Computed values

HSE06 gives In2AlPAs2 (space group Pm, monoclinic) (uniaxial [001] strain of +2%, laterally clamped) a computed minimum direct energy gap of 0.895 eV.

r2SCAN0 predicts that Zn2GeSiP4 (space group I-4) has a computed minimum direct energy gap of 2.878 eV.